We ran r2SCAN+U on the (010) surface of MnSeO3 in P21/c (ending in Se (out of SeO) over half a plane of Mn2O4, O (out of SeO), O, Mn, O, SeO, SeO, O, Mn, O and SeO, from the bulk band edges) and found that its IP is 6.0 eV.

We ran DFT-HSE06 on the (001) surface of La5CuTi2O7S5 in Pnma (ending in S over half a plane of La, LaS and O, from the bulk band edges) and found that its IP is 5.4 eV.